Simulation summary

We ran transition-state theory on ωB97M-V//r2SCAN+rVV10 on the reaction O-H* + GeCl4 → O-GeCl3* + HCl on a-HfO2 slab with 6.7 surface OH per nm² (surface cell area 1.19 nm², p = 10 Pa) (remark: r2SCAN+rVV10 missed its lab check on sticking probabilities; a higher saddle may lie on the way; one patch of a glass that a learned potential made; the saddle may be that of another motion) and found that its Arrhenius activation energy of the reaction from the adsorbed state (250 °C) is 0.49 eV, its log10 of the rate constant of the reaction from the adsorbed state in s⁻¹ (250 °C) is 9.8 and its log10 of the reaction probability per collision (250 °C) is 0.0.